formula, symmetry, case, theory, result
LuHfTi2N4, P2/m, -, optPBE-vdW, density of electronic states g(E) within roughly 0.2 eV on either side of the Fermi level 0.397 states/eV per atom
FeMnSe3, P21/m, -, r²SCAN, density of electronic states g(E) within roughly 0.2 eV on either side of the Fermi level 0.346 states/eV per atom; spin polarization near E_F 63.85 %; highest spin moment of any atom 3.464 μB
2H-NbS2, -, initial structure trigonal prismatic 2H, HSE06+D3(BJ), density of electronic states g(E) within roughly 0.2 eV on either side of the Fermi level 0.711 states/eV per atom; VRH shear modulus G 30.74 GPa; Young's modulus E in the Hill approximation 79.76 GPa; elastic tensor component C11 202.0 GPa; elastic tensor component C12 78.55 GPa; elastic tensor component C13 11.66 GPa
TiPd2In, P4/mmm, -, HSE06, density of electronic states g(E) within roughly 0.2 eV on either side of the Fermi level 0.329 states/eV per atom; average Fermi velocity 5.132 10⁵ m/s; VRH shear modulus G 49.49 GPa; Young's modulus E in the Hill approximation 132.9 GPa; elastic tensor component C11 200.7 GPa; elastic tensor component C12 130.3 GPa
Ba2CuO3, Immm, uniaxially strained by -2.4% along [010], PBEsol, density of electronic states g(E) within roughly 0.2 eV on either side of the Fermi level 0.118 states/eV per atom; energy relative to the unstrained structure 4.018 meV per atom; uniaxial stress (tension positive) -3.136 GPa
EuAuAg, C2/m, -, PBEsol, density of electronic states g(E) within roughly 0.2 eV on either side of the Fermi level 1.520 states/eV per atom; spin polarization near E_F 79.64 %; highest spin moment of any atom 6.545 μB
Ta5Nb4, I4/mmm, uniaxially strained by -3% along [001], PBEsol, density of electronic states g(E) within roughly 0.2 eV on either side of the Fermi level 1.356 states/eV per atom; energy relative to the unstrained structure 7.932 meV per atom; uniaxial stress (tension positive) -4.889 GPa
Ca2IrInO6, C2/m, keeping the Sr2IrInO6 lattice, r²SCAN, density of electronic states g(E) within roughly 0.2 eV on either side of the Fermi level 0.422 states/eV per atom; spin polarization near E_F -99.95 %; highest spin moment of any atom 1.168 μB